First-principles data

Calculations on KCdBr2Cl (P21/m) with r2SCAN+rVV10 yield an energy offset between the first and second valence bands of 0.07 eV.
With r2SCAN meta-GGA, we obtain for Ag2Cu2TiS4 (I-42m) an energy offset between the first and second valence bands of 0.06 eV.
Calculations on half-Heusler HfRhSb with r2SCAN meta-GGA yield an energy offset between the first and second valence bands of 0.00 eV.
With r2SCAN+rVV10, we obtain for cubic perovskite RbPbCl3 (Pm-3m) an energy offset between the first and second valence bands of 2.30 eV.
Calculations on Cs3NdAc2Te6 (C2/m) with r2SCAN+rVV10 yield an energy offset between the first and second valence bands of 0.00 eV.
With r2SCAN+rVV10, we obtain for CsUO3Br (P2_1/m) an energy offset between the first and second valence bands of 0.18 eV.
With r2SCAN+rVV10, we obtain for C8H6F3N5O2 (P-1) an energy offset between the first and second valence bands of 0.01 eV.
Calculations on NaTi2(PO4)3 (R-3c) with r2SCAN meta-GGA yield an energy offset between the first and second valence bands of 0.09 eV.
Calculations on Rb4OBr2 (I4/mmm) with r2SCAN+rVV10 yield an energy offset between the first and second valence bands of 0.00 eV.
Calculations on AcBiAs2 (Pm) with r2SCAN+rVV10 yield an energy offset between the first and second valence bands of 0.80 eV.
With r2SCAN+rVV10, we obtain for (H3O)(HF)F (P2_1/c) an energy offset between the first and second valence bands of 0.00 eV.
Calculations on HgZnGeS4 (I-4) with r2SCAN meta-GGA yield an energy offset between the first and second valence bands of 0.00 eV.
With r2SCAN meta-GGA, we obtain for BaScIO6 (P312) an energy offset between the first and second valence bands of 0.10 eV.
Calculations on Rb5SbO4Cl2 (Amm2) with r2SCAN+rVV10 yield an energy offset between the first and second valence bands of 0.02 eV.
With r2SCAN+rVV10, we obtain for Ba3Bi2Se6 (C2/m) an energy offset between the first and second valence bands of 0.00 eV.
With r2SCAN+rVV10, we obtain for Cs6HBr5 (C2/m) an energy offset between the first and second valence bands of 1.64 eV.
With r2SCAN meta-GGA, we obtain for RbNaPtS2 (Cmc2_1) an energy offset between the first and second valence bands of 0.00 eV.
With r2SCAN meta-GGA, we obtain for LiMo2O5(AsO4) (Pmmn) an energy offset between the first and second valence bands of 0.00 eV.
Calculations on CePa2O7 (R-3m) with r2SCAN meta-GGA yield an energy offset between the first and second valence bands of 0.32 eV.
With r2SCAN+rVV10, we obtain for Na2PbAt4 (Cmmm) an energy offset between the first and second valence bands of 0.37 eV.
With r2SCAN+rVV10, we obtain for Cu4HfTe4 (I-42m) an energy offset between the first and second valence bands of 0.00 eV.
Calculations on Cu6TeSe2 (C2/c) with r2SCAN meta-GGA yield an energy offset between the first and second valence bands of 0.28 eV.
Calculations on Bi11O16(PO4) (P1) with r2SCAN meta-GGA yield an energy offset between the first and second valence bands of 0.08 eV.
Calculations on Cs2NaLi3Sb2 (Pm) with r2SCAN+rVV10 yield an energy offset between the first and second valence bands of 0.21 eV.
Calculations on MgZnS2 (I-42d) with r2SCAN meta-GGA yield an energy offset between the first and second valence bands of 0.00 eV.
With r2SCAN+rVV10, we obtain for Bi2Se2ICl (P3m1) an energy offset between the first and second valence bands of 0.27 eV.
With r2SCAN+rVV10, we obtain for KNaCeSe3 (P21/m) an energy offset between the first and second valence bands of 0.00 eV.
Calculations on GaAsO4 (I4_1md) with r2SCAN meta-GGA yield an energy offset between the first and second valence bands of 0.48 eV.
With r2SCAN meta-GGA, we obtain for Sr6N3HCl2 (P-3m1) an energy offset between the first and second valence bands of 0.00 eV.
With r2SCAN+rVV10, we obtain for C10H12F2O2S (P21) an energy offset between the first and second valence bands of 0.00 eV.
With r2SCAN meta-GGA, we obtain for LiLaSiO4 (P2_1/c) an energy offset between the first and second valence bands of 0.09 eV.
Calculations on C10H5ClF2N2OS (P-1) with r2SCAN+rVV10 yield an energy offset between the first and second valence bands of 0.36 eV.